RPBE-D3//r2SCAN+rVV10 run on CH3 adsorbed on Si(111), with one H on each top Si atom, coverage 0.87 per nm², intact (remark: not checked against measurements; at best metastable, as a reacted form is lower in r2SCAN+rVV10; a bond of the surface opens) finished: adsorption energy (negative if bound) = -0.52 eV
r2SCAN-D4/SMD//B3LYP-D4 run on hydrolysis of the Ge–Si bond in the SiGe cluster model GeH2F-SiH3 by H2O in aqueous solution, direct pathway with no adduct intermediate, in pure water, 3 extra water molecules treated explicitly (remark: this method missed its lab check) finished: Gibbs energy of the reactant complex relative to the separated reactants (25 °C) = 17.7 kJ/mol, Gibbs energy of the transition state relative to the separated reactants (Ge-O forms, Ge-Si breaks and 3 H transfers, 25 °C) = 153.2 kJ/mol, Gibbs energy of the product complex relative to the separated reactants (25 °C) = -5.0 kJ/mol